crystal & symmetry & case & functional & remark & result \\
\hline
SrScHfPt$_2$ & I-4m2 & (100) surface, 6.8 Å thick & r2SCAN & - & ⟨d$_{NN}$⟩ 2.761 Å; film thickness measured between the outermost atomic centers 4.557 Å; minimum nearest-neighbour distance 2.544 Å \\
RhTeBr & - & neutral $\mathrm{V_{Rh}}$ center in a sheet, 36-atom host supercell, chemical potentials taken from the elemental phases & HSE06 & doubtful: it includes the strain energy of another functional's geometry & E$_{form}$ 2.8 eV \\
ordered Sn$_{0.75}$Si$_{0.25}$O$_2$ & P3m1 & - & rigid-ion Morse (force field) & doubtful: the cell and its end members may not have kept one structure & SiO$_2$–SnO$_2$ mixing energy (P63/mmc endmembers as reference) 41.23 meV per atom \\
Cs2ZnSnTe4 & I-42m & Pb substituting for Sn, 1 in 4 & PBEsol & - & ΔE$_{sub}$ 0.7 eV \\
GdFe$_2$B$_2$ & I4/mmm & (101) surface, 13.4 Å thick & r2SCAN & - & net magnetization 2.0 Bohr magnetons per atom \\
rock salt InAs & - & $\mathrm{Sb_{In}}$ center, site fraction 1/27 & PBEsol & doubtful & ΔE$_{sub}$ 0.2 eV \\
RuIr & I4$_1$/amd & $\mathrm{Au_{Ir}}$ center, site fraction 1/16 & LAK & doubtful: it includes the strain energy of another functional's geometry & ΔE$_{sub}$ 1.5 eV \\
SrZnSb2 & P4/nmm & neutral Sb vacancy (8-fold site), 32-atom cell & r2SCAN+SOC & - & electronic density of states near the Fermi level (within about 0.4 eV) 0.218 states/eV per atom \\